DFT results

## θ-TaN
rev-vdW-DF2 results
mean density of states in a window of roughly ±0.2 eV centred on EF: 0.035 states/eV per atom

## La2ScAlO6 in R-3, rhombohedral
DFT (PBEsol) results
a: 5.556 Å
c lattice constant: 13.36 Å

## (100) tetragonal HfO2 surface, film thickness 3.6 Å
vdW-DF-cx results
E_vac − E_CBM: 2.13 eV
observed: HfO2 (phase not stated): electron affinity = 2.5 eV

## SnSi5C6 in R3, rhombohedral, Bi-for-Sn substitution, 1 out of 4
r2SCAN+D3(BJ) results
remark: doubtful: it includes the strain energy of another functional's geometry
ΔE_sub: 3.55 eV

## Hf3ZrPt4Ge4 in P-43m, cubic
DFT (PBE) results
remark: doubtful: it includes the strain energy of another functional's geometry
ΔH_mix relative to ZrPtGe (F-43m) and HfPtGe (F-43m): -0.797 meV atom⁻¹

## TiCrC2 in R-3m, (11-20) surface, 5.9 Å film
DFT (PBEsol) results
remark: doubtful
mean distance to the closest neighbouring atom: 1.946 Å
distance between the top and bottom atomic planes of the slab: 4.499 Å
min. internuclear distance: 1.859 Å

## LaYAl2O6 in R32, neutral Al-on-Y antisite, 40-atom cell, from the pure elements
DFT (PBEsol) results
energy of formation: 4.24 eV

## (010) Zn2NCl surface in Pna21, orthorhombic, film thickness 7.3 Å
DFT (PBEsol) results
E_vac − E_CBM: 4.03 eV

## BiSb3S3Te3 in P1
PBE+D3(BJ) results
a: 4.109 Å
b: 7.083 Å
c lattice constant: 9.827 Å

## MgCdSe2 in P3m1, (11-20) surface, 8.5 Å film
DFT (PBEsol) results
surface energy γ: 0.38 J/m²

## Sn3Si5C4Ge4 in P3m1, trigonal, neutral Sn vacancy (next to 3 C), supercell of 48 atoms
optB88-vdW results
mean density of states in a window of roughly ±0.4 eV centred on EF: 0.207 states/eV per atom

## In2Al2AsPSb2 in Pm, monoclinic
SevenNet-l3i5+D3(BJ) (machine-learned potential) results
cell volume per atom: 28.2 Å³/atom